NiV$_2$F$_{12}$ (nickel vanadium fluoride) [P$\bar{1}$, no. 2], neutral nickel antisite on the vanadium site, 45-atom host supercell
functional: r²SCAN
net spin moment of the cell: 7 μB
largest spin moment on one atom: 1.928 μB

Sr$_3$NiIrO$_6$ (strontium nickel iridium oxide) [R$\bar{3}$c, no. 167], substitutional indium impurity at the nickel site, 1/4 substitution
functional: r2SCAN+rVV10
net spin moment of the cell: 9 μB
largest spin moment on one atom: 1.650 μB

BaSb$_2$B$_2$O$_7$ [R32, no. 155], substitutional hafnium impurity at the antimony site, 1/8 substitution
functional: vdW-DF-cx
remark: doubtful
net spin moment of the cell: 0.051 μB
largest spin moment on one atom: 0.005 μB

cubic BaSnO$_3$, substitutional copper impurity at the tin site, 1/7 substitution
functional: r2SCAN+D3(BJ)-ATM
net spin moment of the cell: 1.019 μB
largest spin moment on one atom: 0.687 μB

FrPbF$_3$ (francium lead fluoride) [Pm$\bar{3}$m, no. 221], substitutional indium impurity at the lead site, 1/7 substitution
functional: r²SCAN
net spin moment of the cell: 1 μB
largest spin moment on one atom: 0.256 μB

LiSc2RuO6 [P21/c], neutral O vacancy (site 2 of 3), 40-atom cell
functional: r²SCAN
remark: not the ground state
net spin moment of the cell: 10 μB
largest spin moment on one atom: 1.737 μB

Cu$_2$As$_2$ClF$_9$ [P1, no. 1], dopants close together
functional: r2SCAN+D3(BJ)
remark: not the ground state
net spin moment of the cell: 4 μB
largest spin moment on one atom: 0.792 μB
interaction energy of the pair (negative for attraction): 0.002 eV

Gd$_6$MoO$_{12}$ (gadolinium molybdenum oxide) [R$\bar{3}$, no. 148], substitutional nitrogen impurity at the oxygen site (next to 4 Gd), 8.33% N-doped
functional: MVS
remark: doubtful
net spin moment of the cell: 41 μB
largest spin moment on one atom: 6.744 μB

SrZnOTe [P6$_3$mc, no. 186], neutral strontium vacancy, 32-atom host supercell
functional: GGA-PBEsol
remark: doubtful
net spin moment of the cell: 0.207 μB
largest spin moment on one atom: 0.027 μB

HgGa$_2$S$_2$Se$_2$ [P1, no. 1], neutral gallium vacancy (site 1 of 2), 35-atom host supercell
functional: GGA-PBEsol
net spin moment of the cell: 1 μB
largest spin moment on one atom: 0.279 μB

Ni$_2$VPO$_7$ [Cm, no. 8], neutral oxygen vacancy (site 3 of 5), 33-atom host supercell
functional: r2SCAN+rVV10
net spin moment of the cell: 12 μB
largest spin moment on one atom: 1.690 μB

CdCrF$_6$ (cadmium chromium fluoride) [R$\bar{3}$, no. 148], substitutional gallium impurity at the cadmium site, 1/4 substitution
functional: LDA+U
net spin moment of the cell: 9 μB
largest spin moment on one atom: 2.283 μB

ScIn2N3 [P-3m1], Ti substituting for Sc, 1 in 4
functional: r²SCAN
net spin moment of the cell: 0.958 μB
largest spin moment on one atom: 0.706 μB

Ta$_4$VN$_5$ (tantalum vanadium nitride) [P$\bar{6}$m2, no. 187], neutral vanadium vacancy, 40-atom host supercell
functional: HISS
net spin moment of the cell: 1.889 μB
largest spin moment on one atom: 0.806 μB

RbC2N2I3 [Pmmn], neutral N vacancy, 32-atom cell
functional: GGA-PBEsol
net spin moment of the cell: 1 μB

HSbS2 [P-1], neutral Sb-on-S antisite (next to 1 H), 32-atom cell
functional: r2SCAN+rVV10
remark: doubtful
net spin moment of the cell: 0.333 μB
largest spin moment on one atom: 0.074 μB

Ca$_3$UO$_6$ (calcium uranium oxide) [R$\bar{3}$, no. 148], substitutional scandium impurity at the calcium site, 1/12 substitution
functional: GGA-PBEsol
net spin moment of the cell: 1 μB
largest spin moment on one atom: 0.227 μB

CaNiPt$_3$O$_8$ (calcium nickel platinum oxide) [R$\bar{3}$m, no. 166], neutral nickel antisite on the platinum site, 26-atom host supercell
functional: r²SCAN
net spin moment of the cell: 4 μB
largest spin moment on one atom: 1.701 μB

SrNi$_2$F$_6$ (strontium nickel fluoride) [P$\bar{3}$1m, no. 162], substitutional platinum impurity at the nickel site, 1/6 substitution
functional: r²SCAN
net spin moment of the cell: 8 μB
largest spin moment on one atom: 1.758 μB

Cd6S4SeTe [R3], neutral Cd vacancy (next to 4 S), 24-atom cell
functional: AM05
remark: doubtful
net spin moment of the cell: 0.002 μB
largest spin moment on one atom: 0.000 μB

Rb$_2$NaScBr$_6$ (rubidium sodium scandium bromide) [I4/m, no. 87], neutral bromine self-interstitial, 30-atom host supercell
functional: r2SCAN+rVV10
net spin moment of the cell: 1 μB
largest spin moment on one atom: 0.381 μB

Sc$_2$PbZrO$_6$ (scandium lead zirconium oxide) [R3, no. 146], neutral scandium vacancy (site 2 of 2), 70-atom host supercell
functional: r2SCAN+rVV10
net spin moment of the cell: 1 μB
largest spin moment on one atom: 0.203 μB

AgBC$_4$N$_4$ [P$\bar{4}$3m, no. 215], substitutional zinc impurity at the silver site, 25% Zn-doped
functional: r²SCAN
net spin moment of the cell: 1 μB
largest spin moment on one atom: 0.032 μB

palmierite-type Ba$_3$Nb$_2$O$_8$, substitutional hafnium impurity at the niobium site, 1/4 substitution
functional: GGA-PBEsol
net spin moment of the cell: 1 μB
largest spin moment on one atom: 0.206 μB